Simulation summary

2H-tantalum(IV) sulfide (P6₃/mmc, hexagonal), Se atom occupying a S lattice site (SeS), 1 in every 16 substituted | rev-vdW-DF2 (remark: doubtful: it includes the strain energy of another functional's geometry) | substitution energy: 0.67 eV